Simulation summary

With rev-vdW-DF2, we obtain for MoO₂Br₂* dissociation to MoOBr₂* + O* on O/Mo(110) with an initial coverage of 8.0 O atoms/nm² (slab area 1.12 × 10⁻¹⁴ cm² per cell) (remark: the barrier may be far too high, as the path may not begin at the reactant's lowest pose; the saddle has no imaginary mode on a rigid slab; the layer rearranges into a higher form than its reference, and a lower one may exist) a Mo-O distance in the transition state (breaking bond) of 2.88 Å, a net Bader charge on the adsorbate in the transition state of -2.22 e and a zero-point correction to the forward barrier of -0.02 eV.